- Sc₃ZnGa₂ (space group No. 164): DFT (r2SCAN) mean Sc Bader volume 12.2 Å3, mean Zn Bader volume 22.6 Å3, mean Ga Bader volume 25.9 Å3
- Mg3ZnAl12 (space group P4/mmm): DFT (r2SCAN) mean Mg Bader volume 5.8 Å3, mean Zn Bader volume 17.3 Å3, mean Al Bader volume 19.6 Å3
- barium orthosilicate (space group No. 62): DFT (r2SCAN) mean Ba Bader volume 26.6 Å3, mean Si Bader volume 2.9 Å3, mean O Bader volume 18.5 Å3
- Sr2Pd3Ag (space group P63/mmc): DFT (r2SCAN) mean Sr Bader volume 18.4 Å3, mean Pd Bader volume 22.8 Å3, mean Ag Bader volume 21.4 Å3
- Y3NiAu (space group C2/m): DFT (r2SCAN) mean Y Bader volume 19.4 Å3, mean Ni Bader volume 27.9 Å3, mean Au Bader volume 35.4 Å3
- C20H26N4NiO8 (space group P-1): r2SCAN+rVV10 mean N Bader volume 11.1 Å3, mean H Bader volume 5.6 Å3, mean Ni Bader volume 11.7 Å3, mean C Bader volume 9.0 Å3, mean O Bader volume 16.0 Å3
- K3NiO2 (space group P41212): DFT (r2SCAN) mean K Bader volume 20.8 Å3, mean Ni Bader volume 25.8 Å3, mean O Bader volume 18.2 Å3
- Li2PtS2 (space group Immm): DFT (r2SCAN) mean Li Bader volume 3.6 Å3, mean Pt Bader volume 22.7 Å3, mean S Bader volume 26.9 Å3
- MgCdTe2 (space group P-4m2): r2SCAN+rVV10 mean Mg Bader volume 7.6 Å3, mean Cd Bader volume 24.5 Å3, mean Te Bader volume 51.9 Å3
- LaPdGa₃ (space group No. 63): DFT (r2SCAN) mean La Bader volume 22.4 Å3, mean Pd Bader volume 21.7 Å3, mean Ga Bader volume 18.2 Å3
- Ta₂NbRu₃ (space group No. 123): DFT (r2SCAN) mean Ta Bader volume 12.8 Å3, mean Nb Bader volume 15.1 Å3, mean Ru Bader volume 18.3 Å3
- Ca₃GaP₃ (space group No. 62): DFT (r2SCAN) mean Ca Bader volume 14.1 Å3, mean Ga Bader volume 15.2 Å3, mean P Bader volume 33.9 Å3
- C₆H₄N₆ (space group No. 14): r2SCAN+rVV10 mean C Bader volume 10.2 Å3, mean H Bader volume 6.4 Å3, mean N Bader volume 13.8 Å3
- Ti2Co5AlB2 (space group P4/mbm): DFT (r2SCAN) mean Ti Bader volume 9.0 Å3, mean Co Bader volume 13.0 Å3, mean Al Bader volume 5.6 Å3, mean B Bader volume 7.8 Å3
- AgBiBr4 (space group P2/m): r2SCAN+rVV10 mean Ag Bader volume 20.4 Å3, mean Bi Bader volume 21.8 Å3, mean Br Bader volume 35.7 Å3
- HfNb₂In (space group No. 44): DFT (r2SCAN) mean Hf Bader volume 16.9 Å3, mean Nb Bader volume 19.8 Å3, mean In Bader volume 22.4 Å3
- SnSi₂Se₆ (space group No. 15): r2SCAN+rVV10 mean Sn Bader volume 21.0 Å3, mean Si Bader volume 8.6 Å3, mean Se Bader volume 34.3 Å3
- Rb₂Ag₂ZrSe₂S₂ (space group No. 5): r2SCAN+rVV10 mean Rb Bader volume 28.6 Å3, mean Ag Bader volume 22.7 Å3, mean Zr Bader volume 14.3 Å3, mean Se Bader volume 36.3 Å3, mean S Bader volume 32.0 Å3
- BaSm₂Se₄ (space group No. 62): r2SCAN+rVV10 mean Ba Bader volume 27.0 Å3, mean Sm Bader volume 18.7 Å3, mean Se Bader volume 36.0 Å3
- Sr₃Ni₆Sb₄As₂ (space group No. 71): DFT (r2SCAN) mean Sr Bader volume 18.6 Å3, mean Ni Bader volume 15.0 Å3, mean Sb Bader volume 27.7 Å3, mean As Bader volume 21.7 Å3
- SrCu₄Ga₂ (space group No. 140): DFT (r2SCAN) mean Sr Bader volume 18.5 Å3, mean Cu Bader volume 14.8 Å3, mean Ga Bader volume 17.8 Å3
- Zr3Ti2Ir3 (space group P63/mcm): DFT (r2SCAN) mean Zr Bader volume 15.5 Å3, mean Ti Bader volume 9.9 Å3, mean Ir Bader volume 25.4 Å3
- SrFeZr2N4 (space group Cmcm): DFT (r2SCAN) mean Sr Bader volume 16.0 Å3, mean Fe Bader volume 9.3 Å3, mean Zr Bader volume 11.3 Å3, mean N Bader volume 14.2 Å3
- Li2PuSbS4 (space group P2/m): DFT (r2SCAN) mean Li Bader volume 4.0 Å3, mean Pu Bader volume 20.0 Å3, mean Sb Bader volume 19.8 Å3, mean S Bader volume 30.1 Å3
- MgGa₅O₈ (space group No. 216): DFT (r2SCAN) mean Mg Bader volume 5.3 Å3, mean Ga Bader volume 8.2 Å3, mean O Bader volume 12.9 Å3
- lithium gadolinium tungstate (space group No. 2): DFT (r2SCAN) mean Li Bader volume 3.5 Å3, mean Gd Bader volume 14.2 Å3, mean W Bader volume 9.1 Å3, mean O Bader volume 14.4 Å3
- Mg₃In₄ (space group No. 139): DFT (r2SCAN) mean Mg Bader volume 9.4 Å3, mean In Bader volume 34.9 Å3
- Lu4N2S3 (space group C2/m): DFT (r2SCAN) mean Lu Bader volume 13.7 Å3, mean N Bader volume 17.9 Å3, mean S Bader volume 28.7 Å3
- CeCr₂Al₂₀ (space group No. 227): DFT (r2SCAN) mean Ce Bader volume 20.6 Å3, mean Cr Bader volume 18.9 Å3, mean Al Bader volume 15.7 Å3
- Ga2SeS2 (space group Cc): DFT (r2SCAN) mean Ga Bader volume 13.2 Å3, mean Se Bader volume 32.8 Å3, mean S Bader volume 27.9 Å3
- high-temperature barium germanate: DFT (r2SCAN) mean Ba Bader volume 25.7 Å3, mean Ge Bader volume 8.0 Å3, mean O Bader volume 17.2 Å3
- Mg(BC₄N₄)₂·2H₂O (space group No. 122): r2SCAN+rVV10 mean Mg Bader volume 4.7 Å3, mean B Bader volume 2.0 Å3, mean C Bader volume 12.1 Å3, mean O Bader volume 20.6 Å3, mean N Bader volume 22.0 Å3, mean H Bader volume 1.8 Å3